Calculated properties

rev-vdW-DF2 predicts that the band of the rock of SH2 bonded to Zn (mixed with the wag of SH2 bonded to Zn; 3 modes per cell) at the reacting site before the step S-H* + MoO2Cl2 → S-MoO2Cl* + HCl on zincblende ZnS(110) surface with one H2S adsorbed per surface Zn atom and 1/3 of the molecules dissociated to SH + H (lateral cell size 1.2 nm²) (remark: not checked against measurements) has an IIR per cell (E ⊥ surface) of 5.1 km/mol. rev-vdW-DF2 predicts that the band of the bend of OH bonded to Si (the highest in wavenumber of 3 such; one mode per cell) at the reacting site after the step O-Ru(C5H5)(CO)2* + H2O → O-Ru(OH)(CO)2* + CpH (earlier: RuCpEt(CO)2 binds at O-H and loses Et as C2H6) on α-cristobalite SiO2(101) with 4.9 single silanols per nm² (1.6 nm² cell) (remark: not checked against measurements; the product may have lower forms) has an IIR per cell (E ⊥ surface) of 0.7 km/mol. r2SCAN+rVV10 predicts that the band of the antisymmetric Hf-O stretch of O bonded to two Hf (mixed with the bend of OH bonded to two Hf; one mode per cell) at the reacting site after the step O-H* + HfCp2Cl2 → O-Hf(C5H5)2Cl* + HCl on hydroxylated monoclinic HfO2(-111), with 2.3 terminal OH and 2.3 bridging OH per nm² (1.3 nm² cell) (remark: not checked against measurements; the product may have lower forms) has an IIR per cell (E ⊥ surface) of 130 km/mol. DFT (PBEsol) predicts that the band of the In-C stretch of CH3 bonded to In (one mode per cell) at the reacting site after the step InMe3 → InMe2* + Me* on clean Mo(110) (lateral cell size 1.1 nm²) (remark: not checked against measurements; the product may have lower forms) has an IIR per cell (E ⊥ surface) of 9.6 km/mol. DFT (PBEsol) predicts that the band of the Si-N stretch of NH2 bonded to Si (mixed with the motion of the slab's own bonds; 4 modes per cell) at the reacting site before the step Ru(chd)(CO)3 → Ru(chd)(CO)2* + CO (chd = 1,3-cyclohexadiene) on (0001) face of beta-Si3N4 carrying 6.0 NH2 sites and 6.0 NH sites per nm² (lateral cell size 1.5 nm²) (remark: not checked against measurements; rough, from few k-points) has a total in-plane IR intensity per cell (both components added) of 400 km/mol. rev-vdW-DF2 predicts that the band of the symmetric N-C stretch of CH3 bonded to N (mixed with the rock of CH3 bonded to N; one mode per cell) at the reacting site after the step Si-H* + Mo(NtBu)2(NMe2)2 → Si-Mo(NtBu)2(NMe2)* + HNMe2 on H-saturated Si(100)-2×1 (two H per dimer, one on each Si) (lateral cell size 1.2 nm²) (remark: not checked against measurements; the product may have lower forms) has an IIR per cell (E ⊥ surface) of 3.5 km/mol. r2SCAN+rVV10 gives the band of the in-plane vibration of H bonded to three Ru (the lower in wavenumber of 2 such; one mode per cell) at the reacting site before the step Me* + H* → CH4 (earlier: CH4 dissociates at a bond to H) on bare Ru(0001) (1.0 nm² cell) (remark: not checked against measurements) an IIR per cell (E ⊥ surface) of 0.3 km/mol. r2SCAN+rVV10 predicts that the band of the umbrella of CH3 bonded to Al (2 modes per cell) at the reacting site after the step O-H* + AlMe3 → O-AlMe2* + CH4 on a-InGaZnO4 surface at a coverage of 6.9 OH/nm² (lateral cell size 1.2 nm²) (remark: not checked against measurements; one small patch, and a learned potential made the glass; the product may have lower forms) has an IIR per cell (E ⊥ surface) of 12 km/mol. DFT (PBEsol) gives the band of the Ge-H stretch of GeH bonded to three Ge (one mode per cell) at the reacting site after the step GeH4(g) → GeH3* + H* (at the two atoms of one dimer (bare Ge and bare Ge)) on clean Ge(001)-(2×1) surface (lateral cell size 2.6 nm²) (remark: not checked against measurements; the product may have lower forms; rough, from few k-points) a total in-plane IR intensity per cell (both components added) of 15 km/mol. r2SCAN+rVV10 predicts that the band of the symmetric Hf-O stretch of O bonded to two Al and Hf (mixed with the skeletal bend at Al bonded to six O; bend of OH bonded to two Al and Hf; one mode per cell) at the reacting site before the step O-H* + (O)2HfCl2* → (O)3HfCl* + HCl (earlier: HfCl4 binds at O-H and loses Cl as HCl, then the grafted group loses Cl as HCl to another O-H) on hydroxylated alpha-Al2O3 (0001) carrying 15.3 × 10¹⁴ bridging OH/cm² (lateral cell size 1.4 nm²) (remark: not checked against measurements) has an IIR per cell (E ⊥ surface) of 43 km/mol. rev-vdW-DF2 gives the band of the rock of CH3 bonded to Si (mixed with the antisymmetric Si-C stretch of CH3 bonded to Si; the 3rd highest in wavenumber of 3 such; one mode per cell) at the reacting site after the step N-H* + SiMe3(NMe2) → N-SiMe3* + HNMe2 on AlN(10-10), with one NH2 on each top Al and one H on each top N (0.9 nm² cell) (remark: not checked against measurements; the product may have lower forms) an IIR per cell (E ⊥ surface) of 0.1 km/mol. DFT (PBEsol) gives the band of the O-H stretch of weakly hydrogen-bonded OH bonded to Hf and two La (one mode per cell) at the reacting site after the step O-HfCl3* + H2O → O-HfCl2(OH)* + HCl (earlier: HfCl4 binds at O-H and loses Cl as HCl) on hydroxylated hexagonal La2O3(0001), with 10.0 OH per nm² (1.2 nm² cell) (remark: not checked against measurements; one of several forms of this termination; the product may have lower forms) an IIR per cell (E ⊥ surface) of 16 km/mol. r2SCAN+rVV10 gives the band of the in-plane vibration of H bonded to three Ir (the lower in wavenumber of 2 such; one mode per cell) at the reacting site before the step NMe2* + H* → HNMe2 (earlier: HNMe2 dissociates at a bond to H) on clean Ir(111) (lateral cell size 1.0 nm²) (remark: not checked against measurements) an IIR per cell (E ⊥ surface) of 0.0 km/mol. rev-vdW-DF2 gives the band of the antisymmetric C-H stretch of CH3 bonded to two Rh (one mode per cell) at the reacting site after the step OMe* → O* + CH3* (earlier: OMe is adsorbed alone) on clean Rh(111) (lateral cell size 1.0 nm²) (remark: not checked against measurements; the product may have lower forms) an IIR per cell (E ⊥ surface) of 0.0 km/mol. r2SCAN+rVV10 gives the band of the umbrella of CH3 bonded to N (one mode per cell) at the reacting site before the step SiMe3* → SiMe2* + Me* (earlier: SiMe3(NMe2) dissociates at its bond to NMe2) on clean Al(111) (lateral cell size 1.1 nm²) (remark: not checked against measurements) an IIR per cell (E ⊥ surface) of 0.0 km/mol.